Q: What does DFT (r2SCAN) give for an O atom (bonded to 3 In; 2.82 Å from the defect) at an O vacancy (charge 0; the missing O was bonded to 2 In and 1 Ga; nearest metals In at 1.7 Å, Ga at 1.9 Å, In at 2.4 Å, In at 3.4 Å and In at 3.4 Å) in amorphous oxide of In and Ga in the atomic ratio 2:1 (remark: such values missed their lab check; a learned potential made the glass; it may ionize in a larger cell)?
A: The quadrupole coupling C_Q of ¹⁷O is 4.99 MHz and the field-gradient asymmetry η is 0.46.